Simulation summary

* rearranged form of amorphous HfO2 with F, then modified (added HF: 3.3 per nm²), recoil ejection of OH from the surface, single trajectory, recoil energy 8.114 eV, whole OH group kicked along the outward surface normal, 3 O–Hf bonds to the surface, group's O atom 3.07 Å below the topmost atom, 1.19 nm² cell, 0 K: r²SCAN molecular dynamics (remark: a learned potential made the glass) vertical displacement of OH at 77.11 fs 3.51 angstrom, vertical displacement of OH at 98.53 fs 4.00 angstrom